Calculated properties

According to HSE06+D3(BJ), 1T-HfS2 [P-3m1] has a computed maximum bandgap in the neighbourhood of the Fermi energy of 1.553 eV and a computed highest occupied to lowest unoccupied eigenvalue gap of 1.553 eV. As measured, it has a band gap of 1.96 eV.